According to LDA on r²SCAN+rVV10 geometries, the TiN/o-Hf₀.₅Zr₀.₅O₂/TiN stack in short circuit ((001)-oriented Pca2_1 film, Ti-terminated (111) electrodes) (8 cation planes thick, ordered alloy, rock-salt TiN strained to fit the film, single domain, polarization counted from cubic fluorite, with Ga in place of all the outermost cations and 1/2 O removed for each outermost cation at its top interface) (remark: not checked against measurements; an interface reacted) has a ΔΦBn (mean of top and bottom interfaces, up minus down polarization) of 0.00 eV and an up-polarity energy with respect to down polarity of -0.74 J/m^2.
At the RPBE on r²SCAN+rVV10 geometries level, (001)-oriented polar orthorhombic ZrO₂ (space group Pca2_1) between short-circuited (110)-oriented molybdenum electrodes (8 cation planes thick, bcc Mo strained to fit the film, abrupt single-domain model, polarization counted from cubic fluorite, with 1/2 H added for each outermost cation at its top interface) (remark: not checked against measurements) shows a ΔΦBn (mean of top and bottom interfaces, up minus down polarization) of -0.10 eV and an up-polarity energy with respect to down polarity of -0.12 J/m^2.
According to r²SCAN+rVV10, a shorted capacitor of wurtzite Al0.67Sc0.33N (0001) on Mo(110) and under Ti-ended TiN(111) (8 cation planes thick, ordered alloy with zigzag chains of the rarer cation, bcc Mo and rock-salt TiN strained to fit the film, abrupt single-domain model) (remark: not checked against measurements; the top electrode is strained by up to 5.6%) has a ΔΦBn (mean of top and bottom interfaces, up minus down polarization) of 0.39 eV, an up-polarity energy with respect to down polarity of 0.83 J/m^2 and a first-order offset voltage applied to the top electrode to make Pup and P_down equally stable of -0.37 V.
According to TASK on r²SCAN+rVV10 geometries, a short-circuited metal/ferroelectric/metal stack of wurtzite Al₀.₆₇Sc₀.₃₃N (0001) on Mo(110), topped by Al(111) (8 cation planes thick, ordered alloy with zigzag chains of the rarer cation, bcc Mo and fcc Al strained to fit the film, abrupt single-domain model) (remark: not checked against measurements; an electrode reconstructed) has a ΔΦBn (mean of top and bottom interfaces, up minus down polarization) of -0.15 eV.